We ran r2SCAN+rVV10 on FE BaTiO₃ (tetragonal, P4mm, (001) orientation) between the O-terminated (110) faces of two IrO₂ electrodes shorted together (11 cation planes thick, ending in BaO, rutile IrO2 strained to fit the film, single domain, polarity named as it started) (remark: not checked against measurements) and found that its mean cation–anion relative polar displacement along the plane normal in the bulk is 0.14 Å.